Computed values

As1 Ba1 Bi1 O6 Sr1 (#146) was studied in HSE06+BSE, where its real part of the complex refractive index at 589 nm with excitonic effects equals 2.417. ordered Cs<sub>0.5</sub>K<sub>0.5</sub>Br<sub>0.5</sub>I<sub>0.5</sub> (#160) (-1% uniaxial strain parallel to [0001]) was studied in HSE06+BSE, where its real part of the complex refractive index at 589 nm with excitonic effects equals 1.884. Al1 O2 S1 Y1 (#99) was studied in HSE06+BSE, where its real part of the complex refractive index at 589 nm with excitonic effects equals 2.183. GeClBr (C2/m) was studied in HSE06+BSE, where its real part of the complex refractive index at 589 nm with excitonic effects equals 2.461. Within HSE06+BSE, B1 zinc monoxide (under uniaxial strain of -1.5% in the [111] direction, other dimensions fixed) is found to have a real part of the complex refractive index at 589 nm with excitonic effects of 2.197. As measured, unstrained ZnO (P63mc) has a refractive index of 2.008 (298 K). Sr<sub>2</sub>Al<sub>2</sub>O<sub>5</sub> (strontium aluminum oxide) (#12) was studied in HSE06+BSE, where its real part of the complex refractive index at 589 nm with excitonic effects equals 1.921. Within HSE06+BSE, Be2 N3 P1 (#36) is found to have a real part of the complex refractive index at 589 nm with excitonic effects of 2.166. SrCaO2 (R-3m) was studied in HSE06+BSE, where its real part of the complex refractive index at 589 nm with excitonic effects equals 2.030. Within HSE06+BSE, CaY<sub>2</sub>O<sub>4</sub> (calcium yttrium oxide) (#63) is found to have a real part of the complex refractive index at 589 nm with excitonic effects of 2.056. Within HSE06+BSE, Cl1 O3 Sc1 Sr2 (#129) (+3% uniaxial strain parallel to [110]) is found to have a real part of the complex refractive index at 589 nm with excitonic effects of 2.020. h-magnesium monoxide (4 GPa) was studied in HSE06+BSE, where its real part of the complex refractive index at 589 nm with excitonic effects equals 1.785. In experiments on MgO (Fm-3m) at ambient pressure, the refractive index is 1.74 (at 589 nm). Within HSE06+BSE, RbLuO2 (P63/mmc) is found to have a real part of the complex refractive index at 589 nm with excitonic effects of 1.953. ordered Ga<sub>0.5</sub>Al<sub>0.5</sub>N (#166) was studied in HSE06+BSE, where its real part of the complex refractive index at 589 nm with excitonic effects equals 2.443. magnesium metastannate (#12) was studied in G0W0+BSE, where its real part of the complex refractive index at 589 nm with excitonic effects equals 1.907. Al2 Be1 N4 Si1 (#121) was studied in HSE06+BSE, where its real part of the complex refractive index at 589 nm with excitonic effects equals 2.155. ordered MgS<sub>0.5</sub>Se<sub>0.5</sub> (#122) ((001)-plane biaxial strain: -3%, cell clamped out of plane) was studied in HSE06+BSE, where its real part of the complex refractive index at 589 nm with excitonic effects equals 2.316. wurtzite AlN (P63mc) (-2.25% biaxial strain in the (11-20) plane) was studied in HSE06+BSE, where its real part of the complex refractive index at 589 nm with excitonic effects equals 2.195. Measurements on unstrained AlN (P63mc) find a refractive index of 2.2. strontium thioaluminate (#97) (in the unit cell of BaAl<sub>2</sub>S<sub>4</sub>) was studied in HSE06+BSE, where its real part of the complex refractive index at 589 nm with excitonic effects equals 2.280. Within HSE06+BSE, titanite-type CaSi2O5 (C2/c) is found to have a real part of the complex refractive index at 589 nm with excitonic effects of 1.765. Within HSE06+BSE, RaSrSTe (R3m) is found to have a real part of the complex refractive index at 589 nm with excitonic effects of 2.668. Within HSE06+BSE, ordered BaHf<sub>0.5</sub>Zr<sub>0.5</sub>O<sub>3</sub> (#225) (20 GPa) is found to have a real part of the complex refractive index at 589 nm with excitonic effects of 2.214. Within HSE06+BSE, Ra<sub>2</sub>SrBr<sub>6</sub> (radium strontium bromide) (#189) (in the unit cell of Ba<sub>2</sub>SrBr<sub>6</sub>) is found to have a real part of the complex refractive index at 589 nm with excitonic effects of 2.050. Al2 O5 Si1 (#63) (in the unit cell of Al<sub>2</sub>TiO<sub>5</sub>) was studied in HSE06+BSE, where its real part of the complex refractive index at 589 nm with excitonic effects equals 1.831. Experiment gives unstrained Al2 O5 Si1 (phase not stated) a refractive index of 1.66 (at 589 nm, orthorhombic). Al2 B1 Ga1 N4 (#82) (-2% (001) biaxial strain) was studied in HSE06+BSE, where its real part of the complex refractive index at 589 nm with excitonic effects equals 2.280.